HfRu<sub>2</sub>FeC (space group P4/mmm), V<sub>Fe</sub> (q = 0), simulation box of 30 atoms / vdW-DF-cx / density of states within about 0.4 eV of the Fermi level: 0.643 states/eV per atom / spin polarisation near the Fermi level: -11.25 % / net spin moment of the cell: 1.418 μB / largest spin moment on one atom: 0.504 μB
Ba2CuO2F2 (space group I4/mmm), neutral F vacancy, 35-atom cell / r2SCAN meta-GGA / density of states within about 0.4 eV of the Fermi level: 0.093 states/eV per atom